HSE06 hybrid DFT run on triclinic silver titanium telluride (AgTi2Te4) (space group P-1) finished: largest absolute integrated magnetization in any Ti atomic sphere = 0.56 μB
HSE06 hybrid DFT run on monoclinic Ag3 Br2 Cl6 W1 (space group C2/m) finished: largest absolute integrated magnetization in any W atomic sphere = 0.67 μB
HSE06 hybrid DFT run on monoclinic cerium yttrium chloride (CeYCl5) (space group P21/m) finished: largest absolute integrated magnetization in any Ce atomic sphere = 1.16 μB, largest absolute integrated magnetization in any Y atomic sphere = 0.16 μB
HSE06 hybrid DFT run on BaCaMnF7 (space group P21/c) finished: largest absolute integrated magnetization in any Mn atomic sphere = 3.26 μB